With r2SCAN, we obtain for the gallium aluminum nitride Ga₂Al₃N₅ (No. 160) (pressurized to 4 GPa) (remark: without LO-TO splitting) a highest-frequency Γ mode without LO–TO splitting of 871 cm⁻¹.

Calculations on the tantalum vanadium carbide TaV₂C (No. 63) with r2SCAN yield a lowest Γ-point phonon frequency excluding acoustic modes (imaginary reported as negative) of 133.2 cm⁻¹.

With r²SCANh, we obtain for Sn₆Si₃Ge (No. 160) an average volume per atom of 29 Å³/atom.

With PBEsol, we obtain for the Ru-Cu-Ti compound RuCu₂Ti (No. 216) an average volume per atom of 13 Å³/atom.

With SevenNet-l3i5 (machine-learned potential), we obtain for Y₃SeS₂F₃ (No. 155) a Voigt–Reuss–Hill shear modulus of 42.74 GPa, a Young's modulus E in the Hill approximation of 111.9 GPa, a highest phonon frequency at q = 0 for the cell used in the calculation of 352.5 cm⁻¹, an enthalpy of mixing ΔH_mix from the P-6m2 end members YSeF and YSF of 7.244 meV per atom, a Poisson's ratio from the Hill-averaged bulk and shear moduli of 0.309 and a polycrystalline longitudinal elastic wave velocity vl of 5.595 km s⁻¹.

With r²SCAN-L, we obtain for Mg3Zn3S2Se2Te2 (P1) (remark: doubtful: it includes the strain energy of another functional's geometry) a ΔEf of -1.0 eV/atom.

Calculations on the Mg-Cd-Ir compound MgCd₂Ir₉ (No. 44) with PBEsol yield a N(E) within ~0.4 eV of EF of 0.659 states/eV per atom, a Voigt–Reuss–Hill shear modulus of 125.1 GPa, a Young's modulus E in the Hill approximation of 326.8 GPa, a highest phonon frequency at q = 0 for the cell used in the calculation of 332.5 cm⁻¹, an enthalpy of mixing ΔH_mix from the Imm2 end members MgIr₃ and CdIr₃ of -5.972 meV per atom and a Poisson's ratio from the Hill-averaged bulk and shear moduli of 0.306.

With PBEsol, we obtain for the strontium magnesium oxide SrMgO₂ (No. 152) an average volume per atom of 15 Å³/atom.

Calculations on the Pt-Ni-Pd compound Pt₈NiPd (No. 83) (-1.6% equibiaxial strain in (001)) with LDA+SOC yield a net magnetization of 0.1 μB per atom.

With mTASK, we obtain for ZnN6 (C2) a calculated Eg of 4.8 eV.

With HSE06, we obtain for LaLuCu₂O₂S₂ (No. 99) a calculated minimum direct band gap of 2.378 eV.

With PBEsol, we obtain for the Ba-Zn-Al compound BaZnAl₃ (No. 119) a bulk modulus of 55 GPa.